As1 Bi1 Cd5 P2 Zn1 in Amm2 (-1.5% isotropic strain within the (001) plane) was studied in PBEsol, where its longest distance from Cd to its first shell of neighbours equals 2.864 Å and its strain normal to the (001) plane equals 0.752 %. Within PBEsol, Ge1 Mg4 O8 Si1 in F-43m (in the unit cell of Mg4PbSiO8) is found to have a static dielectric constant of 10.5.